First-principles data

Within a mean-field microkinetic model on RPBE//rev-vdW-DF2 (worse than guessing on published processes), thermal atomic layer deposition of Mo on Mo(111) from MoOCl$_{4}$ and NH$_{3}$, with MoOCl$_{4}$ dosed first (doses: 10 Pa for 2 s then 100 Pa for 10 s, with 5 s purges) (remark: this model missed its lab check; saturation is unsure, as dense layers rebuild the surface; no growth of Mo; that may be false, as this functional puts deposition too far uphill) is found to have a net Mo growth per cycle (100 °C) of 0.00 atoms/nm².